DFT results

compound & system & method & remark & I 3d5/2 core-level shift with respect to Si-bound I in gaseous SiH$_{2}$I$_{2}$ [eV] \\
\hline
amorphous InGaZnO$_{4}$ bearing 6.9 OH groups per square nanometer & I atom (bonded to Zn of the surface; accepting an H bond from O) of reacted SiH2I2 (split into SiH2 (on O), I (on Zn) and I (on In)), coverage 0.86 per nm² & PBEsol ΔSCF on r2SCAN+rVV10 geometries & not checked against measurements; one small patch, and a learned potential made the glass; the surface is metastable, as it has a lower form; other products may be lower & -2.73 \\